{"compound": "Bi₅SrO₉", "space_group": "P1, No. 1", "method": "r2SCAN+rVV10", "Bi 6s orbital occupancy per atom": 1.6, "Bi 6s-band center vs. EF (occupied states) [eV]": -9.43, "Bi 6p orbital occupancy per atom": 1.4, "Bi 6p-band center vs. EF (occupied states) [eV]": -4.72, "O 2p orbital occupancy per atom": 5.0, "O 2p-band center vs. EF (occupied states) [eV]": -3.49}
{"compound": "La2I5", "space_group": "P21/m", "method": "r2SCAN+rVV10", "hole mass along the b-axis [m0]": 3.3, "hole effective mass mh* at 2° from [001] [m0]": 36}